Simulation summary

1. CeGaRu (C2/m): r²SCAN density ρ 8.53 g/cc, crystal binding energy relative to isolated atoms 5.07 eV per atom, density of states at the Fermi energy 0.61 per eV per atom